First-principles data

Q: What does r²SCAN+rVV10 give for the reaction [C11H19O2]* + MoCl5 → Cl* + [C11H19O2]MoCl4* at a full inhibitor layer of 2,2,6,6-tetramethyl-3,5-heptanedione (enol) (bound by Hthd + OH* → C11H19O2* + H2O; 1.4 per nm²), less one molecule per cell, on a-SiO2 slab with 4.1 surface OH per nm² (1.45 nm² cell) (remark: not checked against measurements; from a constrained structure, not a true saddle; one patch of a glass that a learned potential made; the slab has a lower form)?
A: The transition-state energy relative to the separated reactants is 2.93 eV and the transition-state energy relative to the adsorbed state is 4.19 eV.